{"compound": "rhombohedral CoZnO2", "space_group": "R-3m, No. 166", "system": "initialized in the C2/m phase", "method": "DFT (PBEsol)", "formation energy [eV per atom]": -0.94}
{"compound": "monoclinic Al3PAsSb", "space_group": "Cm, No. 8", "method": "SevenNet-0 (machine-learned potential)", "formation energy [eV per atom]": -0.42}
{"compound": "half-Heusler LuPtBi", "method": "DFT (PBE)", "formation energy [eV per atom]": -0.94}
{"compound": "tetragonal SrPdO2", "space_group": "P4/mmm, No. 123", "method": "DFT (LDA)", "formation energy [eV per atom]": -2.05}
{"compound": "cubic Cs2KCrF6", "space_group": "Fm-3m, No. 225", "method": "PBE+U", "formation energy [eV per atom]": -3.14}
{"compound": "monoclinic In2GaP2As", "space_group": "Cm, No. 8", "method": "AM05", "formation energy [eV per atom]": -0.23}
{"compound": "trigonal InBSbAs", "space_group": "P3m1, No. 156", "method": "DFT (PBEsol)", "formation energy [eV per atom]": 0.15}
{"compound": "rhombohedral Sc2Bi2S3", "space_group": "R-3m, No. 166", "method": "PBE+D3(BJ)", "formation energy [eV per atom]": -0.73}
{"compound": "orthorhombic Sr2Zr2TeSe5", "space_group": "Amm2, No. 38", "method": "MACE-MPA-0 (machine-learned potential)", "formation energy [eV per atom]": -1.42}
{"compound": "tetragonal Pb3SnTi2O9", "space_group": "P4/mmm, No. 123", "method": "DFT (PBEsol)", "formation energy [eV per atom]": -2.04}
{"compound": "trigonal Ge2Sc2Te5", "space_group": "P-3m1, No. 164", "method": "r2SCAN+rVV10", "formation energy [eV per atom]": -0.77}
{"compound": "trigonal W3Re7", "space_group": "P3m1, No. 156", "method": "DFT (PBEsol)", "formation energy [eV per atom]": 0.16}
{"compound": "hexagonal NbFeB", "space_group": "P-62m, No. 189", "method": "DFT (PBEsol)", "formation energy [eV per atom]": -0.64}
{"compound": "In5GaN6", "space_group": "P31m", "method": "PET-OMat-S+D3(BJ) (machine-learned potential)", "formation energy [eV per atom]": -0.13}
{"compound": "orthorhombic CrNi3Ge2", "space_group": "Pnma, No. 62", "method": "DFT (PBE)", "formation energy [eV per atom]": -0.21}
{"compound": "L1₂-ordered Pt3Ag", "method": "DFT (r2SCAN)", "formation energy [eV per atom]": 0.01}